Formula  Symmetry  Functional  Effective mass of electrons [m_0]
Li₂AlBS₄  I4̄  rMGGAC  0.44
Cs₃F₂Br  P3̄m1  r²SCAN+SOC  0.42
YZnNS  R-3m  HSE06+D3(BJ)  0.28
LuAgOS  Cmme  r2SCAN meta-GGA  0.91
ordered ScSi₀.₅Ge₀.₅Se₃  R3  mTASK  0.78
CaMg₂Te₃  Immm  DFT (PBEsol)  0.35
Na₂MnSnI₆  R3  DFT-LDA  0.80
Li₂YAlSeS₃  Pm  AM05  0.44
ordered ZnS₀.₄Se₀.₄Te₀.₂  I4̄m2  DFT (PBEsol)  0.11
ordered NaCd₀.₅Zn₀.₅P  P6̄m2  r2SCAN meta-GGA  0.12
HgAt₂  P4₂/nmc  HLE17  0.19
MgAg₂SnSSe₃  Cm  r2SCAN meta-GGA  0.13